Computed values

monoclinic Na2Ag2ThS4 [C2/m] by r2SCAN → electron mass parallel to the b-axis 0.33 m_e, electron effective mass along [100] 0.35 m_e, electron effective mass perpendicular to the ab plane 0.56 m_e
orthorhombic SrAg6Al6 [Immm] by r2SCAN (remark: metallic, and in good metals electrons carry most of the heat) → K/μ 2.24, speed of longitudinal sound waves 4.63 km/s, sound velocity vT (shear mode) 2.45 km/s, vm 2.74 km/s, Debye temperature 311 K, κL,min 0.77 W m⁻¹ K⁻¹
monoclinic Sr2La2CuMnO8 [C2/m] by r2SCAN+U → electron mass parallel to the b-axis 0.34 m_e, me* at 2° from c 1.6 m_e, electron eff. mass (2° off the (100) normal) 22 m_e
AgNb4S8 [R3m] by r2SCAN+rVV10 → bulk modulus −V(∂P/∂V) 48.6 GPa
tetragonal Ti2CoIr2CuIn2 [P-4m2] by r2SCAN → maximum ρλ over the transport axes 15.2 ×10⁻¹⁶ Ω m²
Ba3PoSe2 [P-3m1] by r2SCAN+rVV10 → energy offset between the first and second valence bands 0.00 eV
tetragonal NbCr2Ni9 [P4/mmm] by r2SCAN → average Bader volume of Nb 11.9 Å3, average Bader volume of Cr 9.9 Å3, average Bader volume of Ni 11.7 Å3
tetragonal CoNiZnAl [P4mm] by r2SCAN → Fermi-level DOS projected onto Co 3d orbitals (per eV per Co atom) 0.32, Fermi-level DOS projected onto Ni 3d orbitals (per eV per Ni atom) 0.44, Fermi-level DOS projected onto Zn 3d orbitals (per eV per Zn atom) 0.012, Fermi-level DOS projected onto Al 3p orbitals (per eV per Al atom) 0.16
tetragonal ordered Mg0.5Zn0.5Hf2 [P4/mmm] by r2SCAN → principal component of the electric field gradient at the magnesium site -0.84 ×10²¹ V/m², EFG asymmetry parameter η at the Mg site 0.00, Mg quadrupolar coupling constant CQ (absolute value) 4.04 MHz, frequency of the uppermost Mg NQR line 1.21 MHz, principal component of the electric field gradient at the zinc site -0.92 ×10²¹ V/m², EFG asymmetry parameter η at the Zn site 0.00
cubic Mg3Pt2In [Fd-3m] by r2SCAN → In quadrupolar coupling constant CQ (absolute value) 122 MHz, frequency of the uppermost In NQR line 20.3 MHz
tetragonal Sr2Ag [I4/mcm] by r2SCAN → spectral position of the reflectivity minimum 510 nm, reflectance at the dip 55 %
Au3InGa2 [P21/m] by r2SCAN → average Bader volume of Au 23.3 Å3, average Bader volume of In 19.3 Å3, average Bader volume of Ga 14.7 Å3
orthorhombic thallium tetrachloroaluminate [Pnma] by r2SCAN+rVV10 → formation energy -1.70 eV/atom
tetragonal Dy4Co3Ga16 [P4/mmm] by r2SCAN → Fermi-level DOS projected onto Dy 5d orbitals (per eV per Dy atom) 0.18, Fermi-level DOS projected onto Co 3d orbitals (per eV per Co atom) 0.31, Fermi-level DOS projected onto Ga 4s orbitals (per eV per Ga atom) 0.019, Fermi-level DOS projected onto Ga 4p orbitals (per eV per Ga atom) 0.11
LaCoAl [Pbcm] by r2SCAN → maximum ρλ over the transport axes 57.5 ×10⁻¹⁶ Ω m²
WNi9In2 [P4/mmm] by r2SCAN → Fermi-level DOS projected onto W 5d orbitals (per eV per W atom) 0.22, Fermi-level DOS projected onto Ni 3d orbitals (per eV per Ni atom) 0.23, Fermi-level DOS projected onto In 5s orbitals (per eV per In atom) 0.027, Fermi-level DOS projected onto In 5p orbitals (per eV per In atom) 0.16